r²SCAN+rVV10 gives Pb₂Sb₃O₉Br (#147) a G-modulus of 19 GPa and a modulus of elasticity of 51 GPa.
r2SCAN gives Ti2Mn3Co (P63/mmc) a G-modulus of 77 GPa and a modulus of elasticity of 182 GPa.
r2SCAN predicts that ScTi5N3 (P2/m) has a G-modulus of 119 GPa and a modulus of elasticity of 297 GPa.
PBEsol predicts that rock-salt ThN (Fm-3m) has a G-modulus of 91 GPa and a modulus of elasticity of 237 GPa.
r2SCAN predicts that BaCaPd₄Si₄ (#123) has a G-modulus of 34 GPa and a modulus of elasticity of 88 GPa.
r2SCAN gives LiCuO₂ (#63) a G-modulus of 43 GPa and a modulus of elasticity of 112 GPa.
r²SCAN+rVV10 predicts that BeGa₂SnP₄ (#82) has a G-modulus of 56 GPa and a modulus of elasticity of 138 GPa.
r2SCAN gives ScNiAs (#189) a G-modulus of 70 GPa and a modulus of elasticity of 179 GPa.
r2SCAN predicts that HfTaN (#129) has a G-modulus of 124 GPa and a modulus of elasticity of 317 GPa.
PBEsol gives Ti₂V₉Se₁₆ (#2) a G-modulus of 54 GPa and a modulus of elasticity of 130 GPa.
r²SCAN+U predicts that CuTiO₃ (#2) has a G-modulus of 69 GPa and a modulus of elasticity of 179 GPa.
r²SCAN+rVV10 gives scheelite-type BaWO₄ (#88) a G-modulus of 27 GPa and a modulus of elasticity of 71 GPa.